{"compound": "4H-SiC", "system": "Cl–Ga complex (ClC–GaSi), 4H polytype, -1 charge state, spin-1/2, both on h sites (C and Si), roughly C1 symmetry", "method": "PBEsol on HSE06 geometries", "total spin population on the C atoms [electrons]": 0.34, "total spin population on the Cl atoms [electrons]": 0.02, "total spin population on the Ga atoms [electrons]": 0.00, "total spin population on the Si atoms [electrons]": 0.64}